1. Ba2GeTe3 [P-3m1]: PBEsol hole mass (harmonic mean over directions) 1.018 m_e, shear modulus (Hill average) 20.39 GPa, Young's modulus (Hill average) 51.81 GPa, elastic constant C11 61.45 GPa, elastic constant C12 17.07 GPa
2. CoPbF4 [C2/m, #12]: optPBE-vdW (remark: doubtful) hole mass (harmonic mean over directions) 6.884 m_e
3. GeSi5 [P-3m1, #164], +1% uniaxial deformation along [0001]: GLLB-SC hole mass (harmonic mean over directions) 0.206 m_e
4. Ge3H10Cl2N2O4 [P-1, #2]: r²SCAN+D3(BJ) (remark: doubtful) hole mass (harmonic mean over directions) 5.775 m_e
5. HgB2GeO6 [R-3, #148]: rSCAN hole mass (harmonic mean over directions) 1.711 m_e
6. Ta3N5 [Cmcm]: r²SCAN hole mass (harmonic mean over directions) 0.554 m_e
7. K3CsCl8F4 [I4/mmm, #139]: r²SCAN (remark: doubtful) hole mass (harmonic mean over directions) 2.310 m_e
8. GdAgOSe [P4/nmm]: PBEsol+U hole mass (harmonic mean over directions) 0.390 m_e, largest spin moment on one atom 6.853 μB
9. Hf3Ca4O10 [I4/mmm, #139]: mBJ hole mass (harmonic mean over directions) 1.769 m_e
10. TlMgSbBr6 [P312], at 1 GPa: v2-sregTM hole mass (harmonic mean over directions) 1.870 m_e
11. ZrZnCu2SSe3 [P1, #1]: mBJ hole mass (harmonic mean over directions) 0.838 m_e
12. IAtCl2 [P-1, #2]: rVV10 (remark: doubtful: the gap is so narrow that the bands may be inverted) hole mass (harmonic mean over directions) 0.598 m_e
13. CuMgRbTe2 [I-4m2, #119], +3% uniaxial deformation along [110]: OFR2 (remark: doubtful) hole mass (harmonic mean over directions) 0.623 m_e
14. α-elemental boron [R-3m, #166], (11-20) plane strained biaxially by +1.6%: PBEsol hole mass (harmonic mean over directions) 0.285 m_e, energy relative to the unstrained cell 5.028 meV/atom, mean in-plane stress, positive in tension 8.599 GPa; vs experiment: unstrained B (β-rhombohedral, R-3m): hole mass = 1.8 m_e
15. C9H11NS3 [P1, #1]: r²SCAN+rVV10 hole mass (harmonic mean over directions) 2.888 m_e
16. CF2OS [P21/c, #14], (010)-plane biaxial strain: -2.25%, cell clamped out of plane: r²SCAN+rVV10 (remark: doubtful) hole mass (harmonic mean over directions) 3.013 m_e
17. silver(I) tricyanomethanide [Ima2, #46], (010) plane strained biaxially by +1.6%: r²SCAN+D3(BJ) (remark: doubtful) hole mass (harmonic mean over directions) 2.819 m_e
18. GeIn2Te4 [I-4, #82]: PBEsol hole mass (harmonic mean over directions) 0.543 m_e
19. InSc4YN6 [P3m1, #156]: optB88-vdW hole mass (harmonic mean over directions) 0.405 m_e
20. SnH2F2 [C2/c, #15], at a pressure of 4 GPa: rev-vdW-DF2 hole mass (harmonic mean over directions) 0.719 m_e
21. AlScY2O6 [C2/m, #12]: WC hole mass (harmonic mean over directions) 1.034 m_e
22. C4H12Br4FeAs [F-43m, #216], +4.5% [001]/[110] shear strain: r²SCAN+rVV10 hole mass (harmonic mean over directions) 1.248 m_e, largest spin moment on one atom 3.860 μB
23. Cd6MgZnS6Se2 [Fmm2], +3.6% biaxial strain in the (010) plane, other dimensions held: PBEsol hole mass (harmonic mean over directions) 0.291 m_e, energy relative to the unstrained cell 23.93 meV/atom, mean in-plane stress, positive in tension 4.241 GPa
24. CsCuC2 [P4/mmm]: LDA (remark: doubtful) hole mass (harmonic mean over directions) 1.034 m_e